{"compound": "CH3-precovered (7.9 nm⁻²), Si-terminated TaSi2(10-12) with adsorbed SiH3SiHSiH3", "system": "simulation cell of 1.53 nm² in the surface plane", "method": "RPBE//rev-vdW-DF2", "remark": "the same calculation in rev-vdW-DF2 missed its lab check on clean surfaces; the surface itself rearranges; the layer rearranges into a higher form than its reference, and a lower one may exist; an adsorbed state may be short-lived; an adsorbate has partly split; the layer has a lower arrangement that the search missed", "E_ads − E_ads(clean surface), positive if weaker [eV]": 2.05}